Simulation summary

Within DFT (r2SCAN), cubic Cs2SrRuO6 (Fm-3m) (remark: doubtful) is found to have a harmonic average of the effective mass of holes over crystal directions of 3.780 m_e.
rhombohedral Cd3Zn2S4Se (R3m) (uniaxially strained by -1.5% along [11-20]) was studied in DFT (PBEsol), where its average volume per atom equals 23 Å³/atom.
Within hybrid DFT (HSE06), LiNbO3-type zinc metatitanate (R3c) (biaxially strained by +1.5% in the (0001) plane) is found to have a calculated direct gap Eg,dir of 4.650 eV. Experiment gives unstrained ZnTiO3 (R-3) a band gap of 3.1 eV.
SrTiPt2Sn (I-4m2) was studied in DFT (r2SCAN), where its average volume per atom equals 22 Å³/atom.
orthorhombic K3NaAg2Te3 (Amm2) was studied in r2SCAN+D4, where its calculated band gap equals 0.7 eV.
monoclinic Zn2Cd2SSe2Te (Cm) was studied in SevenNet-0 (machine-learned potential), where its Hill-averaged shear modulus GH equals 14.71 GPa, its E_VRH equals 40.00 GPa, its highest Γ-point phonon frequency of the simulation cell equals 243.5 cm⁻¹, its ΔE_mix vs. Cm Zn4SSe2Te and Cm Cd4SSe2Te equals 11.57 meV/atom, its Voigt-Reuss-Hill Poisson ratio ν_VRH equals 0.359 and its polycrystalline longitudinal sound velocity equals 3.597 km s⁻¹.
orthorhombic MgB2C2 (Pnnm) (at 20 GPa) was studied in DSH, where its calculated direct gap Eg,dir equals 2.632 eV.
Within LDA (VWN), cubic Ba4PoTe3 (Pm-3m) is found to have a harmonic average of the effective mass of holes over crystal directions of 0.348 m_e.
Mg2InGa (P4/mmm) was studied in DFT (PBEsol), where its heat of formation equals -0.1 eV/atom.
Within DFT (r2SCAN), wurtzite BAs (P63mc) is found to have a density ρ of 5.197 g/cm³, an average nearest-neighbor distance of 2.067 Å, a unit-cell edge length a of 3.367 Å, a cell parameter along the c axis of 5.578 Å and a mean As–neighbor distance (4 nearest neighbors) of 2.072 Å. As measured, BAs (F-43m) has a density of 5.22 g/cm³.
rhombohedral Pd3Si2 (R-3m) was studied in DFT (PBEsol), where its elastic stiffness constant C33 equals 355.1 GPa, its elastic stiffness constant C44 equals 52.65 GPa, its Voigt-Reuss-Hill Poisson ratio ν_VRH equals 0.367, its polycrystalline longitudinal sound velocity equals 5.184 km s⁻¹, its vt (polycrystal) equals 2.378 km s⁻¹ and its θD from the mean sound velocity equals 330.6 K.
Within HSE06+D3(BJ), tetragonal Nb8TeS3 (I4mm) is found to have an average DOS within approximately ±0.4 eV of the Fermi level of 0.431 states/eV per atom and a ΔE_mix vs. P4/nmm Nb2Te and P4/nmm Nb2S of 24.90 meV/atom.
Within r2SCAN0, M'-type gadolinium tantalate (biaxially strained by +2% in the (001) plane) is found to have a calculated band gap of 6.8 eV.
Within DFT (PBEsol), orthorhombic Mo3Rh2Cu3 (Amm2) is found to have an average DOS within approximately ±0.2 eV of the Fermi level of 1.078 states/eV per atom, a Hill-averaged shear modulus GH of 48.35 GPa, an E_VRH of 135.6 GPa, a Voigt-Reuss-Hill Poisson ratio ν_VRH of 0.402, a polycrystalline longitudinal sound velocity of 5.314 km s⁻¹ and a vt (polycrystal) of 2.150 km s⁻¹.
Within PET-OMat-S (machine-learned potential), cubic TiRuFeGe (F-43m) (uniaxially strained by +3% along [001]) is found to have an average volume per atom of 13 Å³/atom.
Within DFT (r2SCAN), MgCd3S4 (P-43m) is found to have a unit-cell edge length a of 5.827 Å, a density ρ of 4.110 g/cm³ and an average nearest-neighbor distance of 2.488 Å.
hexagonal Hf2GeN (P6_3/mmc) (ε_biax = +2.4% in the (0001) plane, all other strains zero) was studied in LAK, where its average DOS within approximately ±0.2 eV of the Fermi level equals 0.360 states/eV per atom, its strain energy Es equals 19.39 meV/atom and its mean biaxial stress (tension positive) equals 7.897 GPa.
monoclinic LaYO4 (Cm) was studied in DFT (PBEsol), where its conduction-band effective mass equals 1.23 m_e.
rhombohedral ScAsO3 (R3m) (fixed YAsO3 cell) was studied in r2SCAN+D3(BJ)-ATM, where its lowest optical phonon frequency at Γ (imaginary shown as negative) equals 144.0 cm⁻¹, its average high-frequency dielectric constant equals 3.626, its n_avg (long-wavelength limit, mean over directions) equals 1.904 and its birefringence (ne − no) equals -0.171.
tetragonal MgVGe (P4/nmm) was studied in DFT (PBEsol), where its average DOS within approximately ±0.2 eV of the Fermi level equals 0.532 states/eV per atom, its Hill-averaged shear modulus GH equals 51.85 GPa, its E_VRH equals 132.0 GPa, its elastic stiffness constant C11 equals 139.9 GPa, its elastic stiffness constant C12 equals 94.25 GPa and its elastic stiffness constant C13 equals 50.19 GPa.
Within SevenNet-l3i5 (machine-learned potential), monoclinic InTaSe4 (P2/c) is found to have an average volume per atom of 26 Å³/atom.
rhombohedral Si5C2Ge3 (R3m) (at 2 GPa) was studied in MACE-MPA-0 (machine-learned potential), where its lowest optical phonon frequency at Γ (imaginary shown as negative) equals 50.08 cm⁻¹.
monoclinic AgIrCuAl3 (P2/m) (fixed RuIrCuAl3 cell) was studied in hybrid DFT (HSE06), where its average DOS within approximately ±0.2 eV of the Fermi level equals 0.284 states/eV per atom.
tetragonal SiGeC2 (P-4m2) was studied in SCAN+rVV10, where its ΔE_mix vs. F-43m SiC and F-43m GeC equals 6.426 meV/atom.